Calculations on Ta$_{4}$HgSe$_{2}$ in I4/mmm with r2SCAN+rVV10 yield an enthalpy of formation of -0.45 eV atom⁻¹.

With DFT (r2SCAN), we obtain for Mg$_{2}$Ru$_{5}$Sn$_{2}$Sb in C2/m an enthalpy of formation of -0.17 eV atom⁻¹.